DFT results

PBEsol gives RuFe2Ga (F-43m) a density of electronic states g(E) within roughly 0.4 eV on either side of the Fermi level of 1.041 states/eV per atom, a spin polarisation near the Fermi level of 3.98 % and a largest on-site spin moment of 2.583 μ_B. r²SCAN gives the (010) surface of Cs2PdS2 (Immm) (14.7 Å film) a conduction band minimum below the vacuum level of 2.9 eV. BEEF-vdW predicts that the (001) surface of HfMoGe (Pnma) (12.4 Å film) (remark: doubtful: it includes the strain energy of another functional's geometry) has a surface formation energy of 2.2 J/m^2. r²SCAN predicts that a neutral Ge-on-vanadium antisite defect in WV<sub>6</sub>Ge (Pm-3) (32-atom simulation cell) has a density of electronic states g(E) within roughly 0.4 eV on either side of the Fermi level of 0.875 states/eV per atom. rVV10 predicts that a 2D sheet of MgCaP<sub>2</sub>Se<sub>6</sub> (R3) (3-layer stack) has a conduction band minimum below the vacuum level of 4.3 eV. HISS predicts that the CuAg<sub>2</sub>Au<sub>5</sub>(100) surface (I4/mmm) (slab thickness = 6.0 Å) has a work function of 4.7 eV. r²SCAN+SOC gives Pb incorporated on the Mg sublattice in AuMgBa<sub>2</sub> (R3m) (1 in every 7 substituted) an energy of substitution of -0.9 eV. PET-OMAD-S (machine-learned potential) gives Te substituting for P (3-fold site) in Sr3Ag2Zn2P4 (P-3m1) (1 in 12) an energy of substitution of 0.2 eV. HSE06 gives the (11-20) surface of Co2Ni2InSb (P-6m2) (8.5 Å film) (remark: not the ground state; doubtful: it includes the strain energy of another functional's geometry) a surface formation energy of 0.9 J/m^2. PBEsol gives the (11-20) surface of BaIrPdO6 (P312) (7.8 Å film) an E<sub>vac</sub> − E<sub>VBM</sub> of 5.8 eV. MACE-MPA-0 (machine-learned potential) gives Sr4CaTe5 (I4/mmm) a shear modulus (VRH average) of 22.15 GPa, a modulus of elasticity (Hill average) of 54.88 GPa, a C<sub>11</sub> of 62.89 GPa, a C<sub>12</sub> of 29.45 GPa, a C<sub>13</sub> of 12.66 GPa and a C<sub>33</sub> of 79.99 GPa. r²SCAN gives the neutral Co vacancy (next to 10 Co and 2 Mn) in Co<sub>7</sub>Mn (Fm-3m) (32-atom simulation cell) a density of electronic states g(E) within roughly 0.4 eV on either side of the Fermi level of 0.724 states/eV per atom, a spin polarisation near the Fermi level of -59.05 %, a cell spin magnetic moment of 62.62 μ_B and a largest on-site spin moment of 3.487 μ_B. HSE06 gives a (100)-oriented surface of Au2 Sn1 Sr1 Zn1 (I-4m2) (4.4 Å film) a work function of 3.6 eV. r²SCAN+rVV10 gives F incorporated on the O sublattice (2-fold site) in ZnNiGeO<sub>4</sub> (Cmcm) (1 in every 16 substituted) (remark: not the ground state; doubtful: the moment doesn't fit the electron count, so bands are partly filled on this k-mesh) a cell spin magnetic moment of 7.468 μ_B and a largest on-site spin moment of 1.676 μ_B. r²SCAN+rVV10 predicts that a film with its surfaces parallel to the (100) planes of Al<sub>2</sub>Ni (t<sub>film</sub> ≈ 8 Å, surface ∥ parent {100}_tet, In replacing the outermost Al) has a work function of 4.5 eV. optPBE-vdW predicts that a neutral vanadium-on-Fe antisite defect in Fe<sub>3</sub>VTa<sub>2</sub> (R-3m) (24-atom simulation cell) has a density of electronic states g(E) within roughly 0.4 eV on either side of the Fermi level of 1.245 states/eV per atom, a spin polarisation near the Fermi level of -7.50 %, a cell spin magnetic moment of 11.25 μ_B and a largest on-site spin moment of 1.172 μ_B. SOGGA11 gives the neutral Ga vacancy (site 6 of 7) in Ga<sub>7</sub>P<sub>6</sub>Sb (R3m) (42-atom simulation cell) (remark: doubtful) a cell spin magnetic moment of 0.460 μ_B and a largest on-site spin moment of 0.043 μ_B. rVV10 gives a 2D sheet of GaIn<sub>5</sub>TeSe<sub>5</sub> (Cm) (number of layers: 1) a cleavage energy of 0.3 J/m^2. PBEsol predicts that the (101) surface of Sr6Sb3O2 (I4/mmm) (14.6 Å film) has a surface formation energy of 0.6 J/m^2. PET-OMAD-S (machine-learned potential) predicts that ZrSc2Pt3Zn3 (Amm2) has an aggregate shear-wave velocity V<sub>S</sub> of 1.947 km s⁻¹ and a Debye temperature (elastic) of 254.5 K. PET-OMat-S (machine-learned potential) predicts that YMg<sub>3</sub>Ca<sub>2</sub> (P4/mmm) has a shear modulus (VRH average) of 14.81 GPa, a modulus of elasticity (Hill average) of 37.78 GPa, a C<sub>11</sub> of 36.86 GPa, a C<sub>12</sub> of 24.65 GPa, a C<sub>13</sub> of 23.71 GPa and a C<sub>33</sub> of 34.65 GPa. EV93 gives the Bi<sub>2</sub>AuSb(10-10) surface (R-3m) (slab thickness = 7.4 Å) a density of electronic states g(E) within roughly 0.2 eV on either side of the Fermi level of 0.279 states/eV per atom. r²SCAN gives the HgNaRb<sub>2</sub>F<sub>6</sub>(100) surface (I4/m) (slab thickness = 9.2 Å) a nearest-neighbor distance averaged over all atoms of 2.241 Å, a height difference between the highest and lowest nuclei in the film of 8.435 Å and a min. internuclear distance of 2.040 Å. r²SCAN+D3(BJ)-ATM predicts that ordered In<sub>0.875</sub>Al<sub>0.125</sub>As<sub>0.625</sub>Sb<sub>0.375</sub> (Pm) has a computed HOMO-LUMO energy gap ΔE<sub>HL</sub> of 0.000 eV. r²SCAN predicts that Zr2SbP (P63/mmc) has an a of 3.845 Å and a c-axis lattice parameter of 13.31 Å. HSEsol gives Y3NiIn5 (P-62m) a computed band gap of 0.0 eV. GFN1-xTB (tight binding) gives SnGe<sub>11</sub> (C222) a density of electronic states g(E) within roughly 0.4 eV on either side of the Fermi level of 0.073 states/eV per atom. HSE06 gives S substituting for P in MgCdGe2P4 (I-4) (1 in 16) a computed largest gap near E<sub>F</sub> of 1.466 eV and a computed HOMO-LUMO energy gap ΔE<sub>HL</sub> of 0.000 eV. r²SCAN predicts that the potassium chloroaurate(001) surface (P2<sub>1</sub>/c) (slab thickness = 12.0 Å) has a surface formation energy of 0.1 J/m^2. r²SCAN gives Ni incorporated on the Pd sublattice in Ga<sub>2</sub>Au<sub>3</sub>Pd<sub>3</sub> (P-62m) (1 in every 9 substituted) a density of electronic states g(E) within roughly 0.4 eV on either side of the Fermi level of 0.385 states/eV per atom. PBEsol predicts that NbTaO<sub>5</sub> (Cm) has a bulk modulus K of 64 GPa. PBEsol predicts that the neutral Mg vacancy in Zn<sub>6</sub>TiMg (P4/mmm) (32-atom host supercell, chemical potentials taken from the elemental phases) has an energy of formation of 1.1 eV.